{"formula": "monoclinic Ba8AgSn2", "sg": "C2/m, #12", "xc": "r²SCAN", "shortest Ba–Sn bond length [angstrom]": 3.52, "shortest Ba–Ag bond length [angstrom]": 3.53}
{"formula": "SrTe2", "sg": "Pnma", "xc": "r²SCAN+rVV10", "closest Te–Te contact distance [angstrom]": 2.99, "shortest Sr–Te bond length [angstrom]": 3.35}
{"formula": "francisite-type ErCu3O2(SeO3)2Cl", "xc": "r²SCAN", "shortest Se–O bond length [angstrom]": 1.71, "shortest Cu–O bond length [angstrom]": 1.89, "shortest Er–O bond length [angstrom]": 2.27, "shortest Cu–Cl bond length [angstrom]": 3.00}
{"formula": "triclinic CaLa4Y4", "sg": "P-1, #2", "xc": "r²SCAN", "shortest Ca–Y bond length [angstrom]": 3.51, "closest Y–Y contact distance [angstrom]": 3.51, "shortest La–Y bond length [angstrom]": 3.52, "closest La–La contact distance [angstrom]": 3.55}